2H-WS2 in P63/mmc, +1.2% shear strain between [11-20] and [1-100] by HSE06+D3 => mean nearest-neighbour (NN) spacing 2.386 Å, shortest W–neighbor distance in the first coordination shell 2.386 Å, maximum first-shell W–neighbour separation r_max 2.396 Å
La2Pd4GaAl3 in P-4m2, ε = -3.6% along [001], all other strain components zero by DFT (r2SCAN) => mean nearest-neighbour (NN) spacing 2.631 Å, shortest Pd–neighbor distance in the first coordination shell 2.430 Å, maximum first-shell Pd–neighbour separation r_max 2.535 Å
BaRu2Ge2 in Fddd, +3% biaxial strain parallel to (010), zero out-of-plane strain by DFT (r2SCAN) => mean nearest-neighbour (NN) spacing 2.655 Å, shortest Ba–neighbor distance in the first coordination shell 3.452 Å, maximum first-shell Ba–neighbour separation r_max 3.808 Å
ZrSn3S7Te in P3m1, lattice parameters set to TiSn3S7Te values by r²SCAN+rVV10 => mean nearest-neighbour (NN) spacing 2.592 Å, avg. NN distance at the Zr site (6 neighbors) 2.561 Å
Ta4V5 in I4/mmm, lattice parameters set to Ta4Nb5 values by DFT (r2SCAN) => mean nearest-neighbour (NN) spacing 2.775 Å, avg. NN distance at the V site (8 neighbors) 2.826 Å
Ti2Al2C3 in C2/m, +2.25% shear strain between [001] and [010] by DFT (r2SCAN) => mean nearest-neighbour (NN) spacing 2.033 Å, shortest Ti–neighbor distance in the first coordination shell 2.074 Å, maximum first-shell Ti–neighbour separation r_max 2.212 Å
C3H12AlN in R3m, +3.6% biaxial strain parallel to (11-20), zero out-of-plane strain by HSE06+D3 => mean nearest-neighbour (NN) spacing 1.234 Å, shortest C–neighbor distance in the first coordination shell 1.090 Å, maximum first-shell C–neighbour separation r_max 1.094 Å
Ca2MgHg4Ga3 in P-4m2, lattice parameters set to Ca2MgAu4Ga3 values by DFT (r2SCAN) => mean nearest-neighbour (NN) spacing 2.696 Å, d_avg (Hg site to first-shell neighbours) 2.623 Å
Mg3Hg2SeTe4 in R3m, on the lattice of Cd3Hg2SeTe4 by hybrid DFT (HSE06) => mean nearest-neighbour (NN) spacing 2.792 Å, avg. NN distance at the Mg site (4 neighbors) 2.798 Å
Li2CN2 in I4/mmm, +1% biaxial strain parallel to (001), zero out-of-plane strain by DFT-PBEsol => mean nearest-neighbour (NN) spacing 1.570 Å, shortest N–neighbor distance in the first coordination shell 1.236 Å, maximum first-shell N–neighbour separation r_max 1.236 Å
Rh5Pt in P4/mmm, lattice parameters set to Rh5Co values by DFT-PBEsol => mean nearest-neighbour (NN) spacing 2.615 Å, avg. NN distance at the Pt site (12 neighbors) 2.672 Å
wurtzite ZnO, +2.4% biaxial strain parallel to (10-10), zero out-of-plane strain by hybrid DFT (HSE06) => mean nearest-neighbour (NN) spacing 2.011 Å, shortest O–neighbor distance in the first coordination shell 2.011 Å, maximum first-shell O–neighbour separation r_max 2.026 Å
Sc3Ru2Ga in P4/mmm, +2% biaxial strain in the (001) plane, other dimensions held by DFT (r2SCAN) => mean nearest-neighbour (NN) spacing 2.804 Å, shortest Sc–neighbor distance in the first coordination shell 2.755 Å, maximum first-shell Sc–neighbour separation r_max 3.560 Å
Fe5Co3NiPd in Cm, ε = +1.5% along [010], all other strain components zero by DFT-PBEsol => mean nearest-neighbour (NN) spacing 2.397 Å, shortest Pd–neighbor distance in the first coordination shell 2.475 Å, maximum first-shell Pd–neighbour separation r_max 2.856 Å
Rh4LiGaGe2 in P4/mmm, lattice parameters set to Co4LiGaGe2 values by DFT (r2SCAN) => mean nearest-neighbour (NN) spacing 2.434 Å, avg. NN distance at the Rh site (8 neighbors) 2.437 Å
NiCu2Al4 in Cmmm, lattice parameters set to IrCu2Al4 values by DFT (r2SCAN) => mean nearest-neighbour (NN) spacing 2.531 Å, avg. NN distance at the Ni site (12 neighbors) 2.651 Å